First-principles data

r²SCAN predicts that β-Ga2O3 (C2/m) with Te on 4.17% of the Ga sites (1.6×10²¹ cm⁻³) (periodic array of neutral dopants, site beside 6 O, at the undoped r2SCAN lattice, site symmetry m, no spin-orbit coupling) (remark: not checked against measurements; another form is close in energy, and other methods may prefer it) has a calculated mean energy of the majority-spin Te p level in the gap above the valence band edge of 3.22 eV, a calculated lower edge of the majority-spin Te p in-gap level relative to the valence band maximum of 3.07 eV, a calculated upper band edge of the in-gap Te p level (majority spin) above the VB edge of 3.32 eV, an electron occupancy of the spin-up (majority) Te p level in the gap of 100 % and a share on Te of the majority-spin Te p level in the gap of 52 %.